When the initial uptake of WCl5 with no inhibitor on bare ruthenium(0001) versus amorphous SiO₂, OH coverage 4.1 nm⁻² (precursor at 10 Pa) is calculated with transition-state theory on r2SCAN+rVV10 (no better than guessing on published processes) (remark: this method missed its lab check on sticking probabilities; first steps on ideal surfaces, not a film's selectivity; one patch of a glass that a learned potential made; the slab has a lower form; this approach missed its lab check on selectivity; uptake on Ru(0001) may be too high), the log10 of the uptake rate ratio of Ru(0001) to SiO₂ at 250 °C is 0.1, the log10 of the uptake rate ratio of Ru(0001) to SiO₂ at 400 °C is 0.7 and the log10 of the uptake rate ratio of Ru(0001) to SiO₂ at 550 °C is 1.2.